hexagonal Nb$_{4}$AlC$_{3}$(0001) on trigonal Mg$_{3}$Sb$_{2}$(10$\bar{1}$1) was studied in r²SCAN+rVV10 with HSE06 band edges (remark: this method failed a lab check: a barrier's change between two metals on one substrate), where its n-type barrier height equals -0.21 eV and its p-type barrier height equals 0.73 eV.
Within r²SCAN+rVV10 with HSE06 band edges, orthorhombic TiSi(001) on orthorhombic BaZnOS(010) (remark: this method failed a lab check: a barrier's change between two metals on one substrate) is found to have an n-type barrier height of 0.67 eV and a p-type barrier height of 2.70 eV.
Ag(111) on HfO2(110) (polar orthorhombic hafnia structure) was studied in r²SCAN+rVV10, where its interfacial separation equals 2.32 Å.
a cubic YNiBi(110)/monoclinic Cu$_{2}$GeSe$_{3}$(010) stack was studied in r²SCAN+rVV10, where its work of separation equals 1.54 J m⁻², its shortest interatomic distance across the interface equals 2.24 Å and its dipole-induced potential shift at the interface equals -1.07 eV.
Pnma Ni2Si(100) on Fd-3m Y2Ti2O7(100) was studied in r²SCAN+rVV10 with HSE06 band edges (remark: this method failed a lab check: a barrier's change between two metals on one substrate), where its n-type barrier height equals 1.39 eV and its p-type barrier height equals 3.11 eV.
Within r²SCAN+rVV10, Pb(111) on HfC(001) (rock salt structure) is found to have a work of separation of 1.04 J m⁻², an interfacial work of adhesion (bounded above by 2γ of the metal) of 0.93 J m⁻², a contact angle θ of 0 ° and an interfacial separation of 2.79 Å.
Within r²SCAN+rVV10, a hexagonal Zr$_{5}$Al$_{3}$C(10$\bar{1}$1)/SiC(110) [F$\bar{4}$3m] stack is found to have a shortest interatomic distance across the interface of 1.89 Å and a dipole-induced potential shift at the interface of -1.56 eV.
Nb(110) on top of HfO$_{2}$(100) (polar orthorhombic hafnia structure) was studied in r²SCAN+rVV10 (remark: this method failed a lab check: a work of adhesion's change between two substrates), where its work of separation equals 2.34 J m⁻², its interfacial work of adhesion (bounded above by 2γ of the metal) equals 2.34 J m⁻² and its contact angle θ equals 93 °.
Within r²SCAN, a Nb$_{3}$In contact on H-terminated diamond(100) is found to have an interface energy per unit area of 1.60 J m⁻².
the 1L MoSe$_{2}$/Y(10$\bar{1}$0) interface was studied in r²SCAN+rVV10, where its rigid work of separation equals 2.187 J m⁻², its interfacial spacing equals 2.055 Å, its contact work function equals 3.492 eV and its VL shift on addition of the two-dimensional layer equals 1.172 eV.
Tl(0001) on top of GaN(11$\bar{2}$0) (wurtzite structure) was studied in r²SCAN+rVV10, where its interfacial separation equals 2.47 Å.
Within r²SCAN+rVV10, a tetragonal Ba$_{2}$ZnN$_{2}$(101)/orthorhombic LaOS(111) stack is found to have a work of separation of 1.64 J m⁻², a shortest interatomic distance across the interface of 2.47 Å and a dipole-induced potential shift at the interface of -1.48 eV.